First-principles data

compound	symmetry	system	method	remark	result
orthorhombic In₂AlBSb₄	Amm2, #38	-	DFT (PBEsol)	-	S-wave velocity of the polycrystalline material 2.173 km s⁻¹; Debye temperature from elastic wave velocities 236.1 K
tetragonal NaBeAs	P4/nmm, #129	-	DFT (PBEsol)	-	heat of formation -0.38 eV per atom
cubic Zr₆RhSn	Pm3̄, #200	-	SG4	-	density of states within about 0.2 eV of the Fermi energy 1.215 states/eV per atom
cubic Ti₂VW	Fm3̄m, #225	-	DFT-LDA	doubtful	average volume per atom 14.7 A^3/atom
tetragonal Zr₂RuHg	P4/mmm, #123	at the lattice parameters of Zr₂RuZn	r2SCAN meta-GGA	without LO-TO splitting	highest phonon wavenumber at q = 0 (without LO–TO splitting) 240 cm⁻¹
tetragonal Hf₂NbZn	P4/mmm, #123	-	PET-OMAD-S (machine-learned potential)	-	lowest optical phonon frequency at Γ (imaginary shown as negative) 85.16 cm⁻¹
tetragonal SrMgPd₆	P4/mmm, #123	-	DFT (PBEsol)	-	electron-phonon resistivity at 300 K 18.5 μΩ cm
tetragonal VNi₂Zn	P4/mmm, #123	-	HSE06 hybrid DFT	-	lowest optical phonon frequency at Γ (imaginary shown as negative) 144.5 cm⁻¹